Computed values

crystal	symmetry	method	result
DyTaO4	P2/c	DFT (r2SCAN)	electron density-of-states effective mass 3.0 m_0; CB effective density of states at 300 K 1.3e+20 cm⁻³; energy offset of the second conduction band from the first 0.12 eV; valence-band hole effective mass 2.2 m_0; m_dh* 2.3 m_0; effective density of states at the valence band edge at 300 K 8.8e+19 cm⁻³
europium yttrium tantalum oxide (Eu2YTaO6)	P21/c	DFT (r2SCAN)	electron density-of-states effective mass 1.2 m_0; CB effective density of states at 300 K 3.4e+19 cm⁻³; energy separation to the next conduction band of the same spin 0.01 eV; splitting between the top valence band and the next same-spin band 0.00 eV
BiNSe2Th	P4/nmm	r2SCAN+rVV10	electron density-of-states effective mass 0.88 m_0; CB effective density of states at 300 K 2.1e+19 cm⁻³; energy offset of the second conduction band from the first 0.00 eV; valence-band hole effective mass 1.5 m_0; m_dh* 2.7 m_0; effective density of states at the valence band edge at 300 K 1.1e+20 cm⁻³
iron titanium oxide (Fe2TiO5)	Cmcm	r2SCAN+U	electron density-of-states effective mass 14 m_0; CB effective density of states at 300 K 1.3e+21 cm⁻³; energy separation to the next conduction band of the same spin 0.00 eV; valence-band hole effective mass 2.8 m_0; m_dh* 4.3 m_0; effective density of states at the valence band edge at 300 K 2.2e+20 cm⁻³
CaGaIO6	P-31c	DFT (r2SCAN)	electron density-of-states effective mass 0.59 m_0; CB effective density of states at 300 K 1.1e+19 cm⁻³; energy offset of the second conduction band from the first 0.51 eV; valence-band hole effective mass 7.5 m_0; m_dh* 11 m_0; effective density of states at the valence band edge at 300 K 9.6e+20 cm⁻³
calcium indium oxide (Ca3In2O6)	Pmc21	DFT (r2SCAN)	electron density-of-states effective mass 0.37 m_0; CB effective density of states at 300 K 5.8e+18 cm⁻³; energy offset of the second conduction band from the first 0.54 eV; valence-band hole effective mass 4.1 m_0; m_dh* 6.9 m_0; effective density of states at the valence band edge at 300 K 4.5e+20 cm⁻³
huanghoite (BaC2CeFO6)	-	r2SCAN+U	electron density-of-states effective mass 16 m_0; CB effective density of states at 300 K 1.6e+21 cm⁻³; energy separation to the next conduction band of the same spin 0.00 eV; separation between E_c↑ and E_c↓ 0.89 eV; m_dh* 30 m_0; effective density of states at the valence band edge at 300 K 4.2e+21 cm⁻³
AuNpO8Te2	C2/m	r2SCAN+rVV10	electron density-of-states effective mass 31 m_0; CB effective density of states at 300 K 4.3e+21 cm⁻³; energy offset of the second conduction band from the first 0.27 eV; valence-band hole effective mass 6.4 m_0; in-plane effective mass of holes 5.2 m_0; m_dh* 12 m_0
C16H14	C2/c	r2SCAN+rVV10	electron density-of-states effective mass 1.7 m_0; CB effective density of states at 300 K 5.7e+19 cm⁻³; energy offset of the second conduction band from the first 0.00 eV; valence-band hole effective mass 4.6 m_0; m_dh* 11 m_0; effective density of states at the valence band edge at 300 K 9.4e+20 cm⁻³
Na3Y2MoO6	C2/m	r2SCAN+U	electron density-of-states effective mass 4.5 m_0; CB effective density of states at 300 K 2.4e+20 cm⁻³; energy separation to the next conduction band of the same spin 0.34 eV; valence-band hole effective mass 11 m_0; m_dh* 19 m_0; effective density of states at the valence band edge at 300 K 2e+21 cm⁻³
rubidium silver cadmium chloride (RbAgCdCl4)	P21/m	r2SCAN+rVV10	electron density-of-states effective mass 0.45 m_0; CB effective density of states at 300 K 7.7e+18 cm⁻³; energy offset of the second conduction band from the first 1.45 eV; valence-band hole effective mass 2.5 m_0; m_dh* 6.9 m_0; effective density of states at the valence band edge at 300 K 4.6e+20 cm⁻³
strontium actinium uranium nitride (Sr3Ac2UN6)	C2/m	DFT (r2SCAN)	electron density-of-states effective mass 5.9 m_0; CB effective density of states at 300 K 3.6e+20 cm⁻³; energy offset of the second conduction band from the first 0.00 eV; valence-band hole effective mass 1.7 m_0; m_dh* 5.8 m_0; effective density of states at the valence band edge at 300 K 3.5e+20 cm⁻³